Computed values

gaseous TiCpF3⁺, doublet, cation of: (cyclopentadienyl)trifluorotitanium
functional: ωB97X-D3(BJ)
largest fluorine–titanium–fluorine bond angle: 112 °